Simulation summary

HSEsol gives a sheet of NbTe2 in P-6m2 (1 layer) a work function Φ of 5.26 eV.
optB86b-vdW gives substitutional antimony on the arsenic site (SbAs) (site 3 of 6) in Ga7InP2As6 in Cm (substitution level 1/12) a theoretical largest energy gap near the Fermi level of 0.216 eV and a theoretical gap between the highest occupied and lowest unoccupied levels of 0.216 eV.
B3LYP gives substitutional palladium on the silver site (PdAg) in silver(III) oxide in Fdd2 (substitution level 1/12) a theoretical largest energy gap near the Fermi level of 1.769 eV, a theoretical gap between the highest occupied and lowest unoccupied levels of 1.769 eV, a net spin magnetic moment per cell of 1 μ_B and a largest local magnetic moment (spin contribution) of 0.634 μ_B.
HSE06 predicts that substitutional silicon on the indium site (SiIn) in InLa3O in R-3m (substitution level 1/7) has a substitutional energy of 0.68 eV.